Calculated properties

Formula  Space group  System  Theory  Result
Sc2TiB4N  R3m  -  DFT-r2SCAN  ρ_calc 4.14 g/cm³; energy relative to competing phases 81 meV per atom; crystal binding energy relative to isolated atoms 6.51 eV/atom; DOS at E_F 0.21 per eV per atom
AgAlSi2P4  I-42m  -  HSE06+D3  net magnetic moment μ 0.00 μB/atom
SbTeI  Pnma  carriers: electrons  HSE06 with spin-orbit coupling where it matters, at 300 K  electron density-of-states effective mass (HSE06) 1.14 mₑ
Cu4AgSn  F-43m  -  DFT-r2SCAN  net magnetic moment μ 0.00 μB/atom